First-principles data

formula, symmetry, functional, remark, mixing enthalpy with respect to R3̄m Bi₂AsSe and R3̄m Sb₂AsSe [meV atom⁻¹]
Bi₂Sb₄As₃Se₃, #2, DFT-PBEsol, doubtful: the cell and its end members may not have kept one structure, 2.878